First-principles data

Y4GaS3 (I4/mmm) by r²SCAN with the coupling to phonons -> Sommerfeld coefficient γ (r2SCAN, SOC-corrected where applicable) 4.96 mJ/(mol K²)
La2Zn17 (R-3m) by r²SCAN with the coupling to phonons -> Sommerfeld coefficient γ (r2SCAN, SOC-corrected where applicable) 11.64 mJ/(mol K²)
ScTaB4 (Immm) by Eliashberg theory (on r²SCAN's linear response, with PBEsol's spin-orbit correction) -> Sommerfeld coefficient γ (r2SCAN, SOC-corrected where applicable) 1.94 mJ/(mol K²), anisotropic Eliashberg Tc (r2SCAN, with any spin-orbit correction) 0.0 K, λe-ph 0.17, superconducting critical temperature Tc (isotropic Migdal–Eliashberg, r2SCAN, with any spin–orbit coupling correction) 0.0 K, λ × mean-squared phonon energy from r2SCAN (SOC correction included, if any) 550 meV², logarithmically averaged phonon energy ħω_log 39.7 meV
ScTi4N5 (Immm) by r²SCAN with the coupling to phonons -> Sommerfeld coefficient γ (r2SCAN, SOC-corrected where applicable) 14.64 mJ/(mol K²)
La2ZnSb4 (P-4m2) by Eliashberg theory (on r²SCAN's linear response, with PBEsol's spin-orbit correction) -> Sommerfeld coefficient γ (r2SCAN, SOC-corrected where applicable) 9.12 mJ/(mol K²), anisotropic Eliashberg Tc (r2SCAN, with any spin-orbit correction) 1.5 K, r2SCAN electron-phonon coupling constant λ including any spin-orbit correction 0.40, superconducting critical temperature Tc (isotropic Migdal–Eliashberg, r2SCAN, with any spin–orbit coupling correction) 0.2 K, London magnetic penetration depth of the defect-free crystal (r2SCAN plus any SOC correction) 55 nm, coherence length ξ of the defect-free superconductor from r2SCAN, with any correction for spin-orbit interaction 3550 nm
ZrNbC2 (R-3m), spin-orbit: if heavy by r²SCAN with the coupling to phonons -> Sommerfeld coefficient γ (r2SCAN, SOC-corrected where applicable) 4.67 mJ/(mol K²)
ThAuSi (P-6m2) by Eliashberg theory (on r²SCAN's linear response, with PBEsol's spin-orbit correction) -> Sommerfeld coefficient γ (r2SCAN, SOC-corrected where applicable) 8.52 mJ/(mol K²), anisotropic Eliashberg Tc (r2SCAN, with any spin-orbit correction) 4.3 K, λe-ph 0.91, superconducting critical temperature Tc (isotropic Migdal–Eliashberg, r2SCAN, with any spin–orbit coupling correction) 4.1 K, r2SCAN pairing gap variation over the Fermi surface, with spin-orbit correction if any 50 %, London magnetic penetration depth of the defect-free crystal (r2SCAN plus any SOC correction) 78 nm
Hf3GaN (Cmcm) by Eliashberg theory (on r²SCAN's linear response, with PBEsol's spin-orbit correction) -> Sommerfeld coefficient γ (r2SCAN, SOC-corrected where applicable) 8.31 mJ/(mol K²), anisotropic Eliashberg Tc (r2SCAN, with any spin-orbit correction) 0.7 K, r2SCAN electron-phonon coupling constant λ including any spin-orbit correction 0.43, superconducting critical temperature Tc (isotropic Migdal–Eliashberg, r2SCAN, with any spin–orbit coupling correction) 0.6 K, London magnetic penetration depth of the defect-free crystal (r2SCAN plus any SOC correction) 59 nm, coherence length ξ of the defect-free superconductor from r2SCAN, with any correction for spin-orbit interaction 769 nm
Ti4Al2CO (P-3m1), spin-orbit: if heavy by r²SCAN with the coupling to phonons -> Sommerfeld coefficient γ (r2SCAN, SOC-corrected where applicable) 9.97 mJ/(mol K²)
Sc5As4S (Immm) by r²SCAN with the coupling to phonons -> Sommerfeld coefficient γ (r2SCAN, SOC-corrected where applicable) 5.61 mJ/(mol K²)
Y3Zn4Si4 (Immm) by r²SCAN with the coupling to phonons -> Sommerfeld coefficient γ (r2SCAN, SOC-corrected where applicable) 9.05 mJ/(mol K²)
1T-TiTe2 (P-3m1) by Eliashberg theory (on r²SCAN's linear response, with PBEsol's spin-orbit correction) (remark: relaxed again to a volume 9% larger than its try's) -> Sommerfeld coefficient γ (r2SCAN, SOC-corrected where applicable) 3.68 mJ/(mol K²), anisotropic Eliashberg Tc (r2SCAN, with any spin-orbit correction) 0.0 K, λe-ph 0.30, superconducting critical temperature Tc (isotropic Migdal–Eliashberg, r2SCAN, with any spin–orbit coupling correction) 0.0 K
Ti4GeN3 (P6_3/mmc) by r²SCAN with the coupling to phonons -> Sommerfeld coefficient γ (r2SCAN, SOC-corrected where applicable) 12.43 mJ/(mol K²)
HfTiN2 (P4/mmm) by Eliashberg theory (on r²SCAN's linear response, with PBEsol's spin-orbit correction) -> Sommerfeld coefficient γ (r2SCAN, SOC-corrected where applicable) 7.74 mJ/(mol K²), anisotropic Eliashberg Tc (r2SCAN, with any spin-orbit correction) 18.1 K, λe-ph 1.04, superconducting transition temperature from isotropic Eliashberg theory 16.1 K, r2SCAN pairing gap variation over the Fermi surface, with spin-orbit correction if any 64 %, London magnetic penetration depth of the defect-free crystal (r2SCAN plus any SOC correction) 36 nm
CaTi4Rh5 (P4/mmm) by r²SCAN with the coupling to phonons -> Sommerfeld coefficient γ (r2SCAN, SOC-corrected where applicable) 39.05 mJ/(mol K²)
Sc2GeTe (R-3m) by Eliashberg theory (on r²SCAN's linear response, with PBEsol's spin-orbit correction) -> Sommerfeld coefficient γ (r2SCAN, SOC-corrected where applicable) 1.35 mJ/(mol K²), anisotropic Eliashberg Tc (r2SCAN, with any spin-orbit correction) 0.0 K, λe-ph 0.10, superconducting transition temperature from isotropic Eliashberg theory 0.0 K, λ × mean-squared phonon energy from r2SCAN (SOC correction included, if any) 56 meV², logarithmic moment ω_log of the Eliashberg spectral function at the r2SCAN level, after any spin-orbit correction 19.6 meV
LaIrCu (Imma) by Eliashberg theory (on r²SCAN's linear response, with PBEsol's spin-orbit correction) -> Sommerfeld coefficient γ (r2SCAN, SOC-corrected where applicable) 4.52 mJ/(mol K²), anisotropic Eliashberg Tc (r2SCAN, with any spin-orbit correction) 0.4 K, λe-ph 0.44, superconducting transition temperature from isotropic Eliashberg theory 0.3 K, London magnetic penetration depth of the defect-free crystal (r2SCAN plus any SOC correction) 86 nm, coherence length ξ of the defect-free superconductor from r2SCAN, with any correction for spin-orbit interaction 992 nm
Ti2InN (P6_3/mmc) by r²SCAN with the coupling to phonons -> Sommerfeld coefficient γ (r2SCAN, SOC-corrected where applicable) 7.32 mJ/(mol K²)
BaMg10Ag2 (Fmmm) by r²SCAN with the coupling to phonons -> Sommerfeld coefficient γ (r2SCAN, SOC-corrected where applicable) 22.75 mJ/(mol K²)
SrPd (Cmcm) by r²SCAN with the coupling to phonons -> Sommerfeld coefficient γ (r2SCAN, SOC-corrected where applicable) 1.36 mJ/(mol K²)
MoAl4 (Cm) by r²SCAN with the coupling to phonons -> Sommerfeld coefficient γ (r2SCAN, SOC-corrected where applicable) 6.27 mJ/(mol K²)
Li4CuGa3 (P-4m2) by r²SCAN with the coupling to phonons -> Sommerfeld coefficient γ (r2SCAN, SOC-corrected where applicable) 5.48 mJ/(mol K²)
Sc2RhAl (Fm-3m), spin-orbit: if heavy by r²SCAN with the coupling to phonons -> Sommerfeld coefficient γ (r2SCAN, SOC-corrected where applicable) 6.39 mJ/(mol K²)
BaN (C2/m) by r²SCAN with the coupling to phonons -> Sommerfeld coefficient γ (r2SCAN, SOC-corrected where applicable) 5.76 mJ/(mol K²)
CsAu2Sn2 (C2/m) by Eliashberg theory (on r²SCAN's linear response, with PBEsol's spin-orbit correction) -> Sommerfeld coefficient γ (r2SCAN, SOC-corrected where applicable) 4.16 mJ/(mol K²), anisotropic Eliashberg Tc (r2SCAN, with any spin-orbit correction) 0.0 K, λe-ph 0.33, superconducting transition temperature from isotropic Eliashberg theory 0.0 K, λ × mean-squared phonon energy from r2SCAN (SOC correction included, if any) 29 meV², logarithmic moment ω_log of the Eliashberg spectral function at the r2SCAN level, after any spin-orbit correction 6.8 meV
Sc3NiSi3 (C2/m) by r²SCAN with the coupling to phonons -> Sommerfeld coefficient γ (r2SCAN, SOC-corrected where applicable) 9.96 mJ/(mol K²)
Ho2NiSi (P2_1/m) by r²SCAN with the coupling to phonons -> Sommerfeld coefficient γ (r2SCAN, SOC-corrected where applicable) 3.22 mJ/(mol K²)
Ho3N2 (P-3m1) by r²SCAN with the coupling to phonons -> Sommerfeld coefficient γ (r2SCAN, SOC-corrected where applicable) 3.91 mJ/(mol K²)
Y4HfN4 (I4/m) by Eliashberg theory (on r²SCAN's linear response, with PBEsol's spin-orbit correction) -> Sommerfeld coefficient γ (r2SCAN, SOC-corrected where applicable) 14.17 mJ/(mol K²), anisotropic Eliashberg Tc (r2SCAN, with any spin-orbit correction) 2.6 K, λe-ph 0.50, superconducting critical temperature Tc (isotropic Migdal–Eliashberg, r2SCAN, with any spin–orbit coupling correction) 1.9 K, London magnetic penetration depth of the defect-free crystal (r2SCAN plus any SOC correction) 71 nm, coherence length ξ of the defect-free superconductor from r2SCAN, with any correction for spin-orbit interaction 187 nm
La4ThBi5 (I4/m) by Eliashberg theory (on r²SCAN's linear response, with PBEsol's spin-orbit correction) -> Sommerfeld coefficient γ (r2SCAN, SOC-corrected where applicable) 9.35 mJ/(mol K²), anisotropic Eliashberg Tc (r2SCAN, with any spin-orbit correction) 0.0 K, λe-ph 0.17, superconducting transition temperature from isotropic Eliashberg theory 0.0 K, λ × mean-squared phonon energy from r2SCAN (SOC correction included, if any) 24 meV², logarithmic moment ω_log of the Eliashberg spectral function at the r2SCAN level, after any spin-orbit correction 10.9 meV
Nb2Ru3Cd (P4/mmm) by r²SCAN with the coupling to phonons -> Sommerfeld coefficient γ (r2SCAN, SOC-corrected where applicable) 3.27 mJ/(mol K²)
MoZn7 (Fm-3m) by r²SCAN with the coupling to phonons -> Sommerfeld coefficient γ (r2SCAN, SOC-corrected where applicable) 6.55 mJ/(mol K²)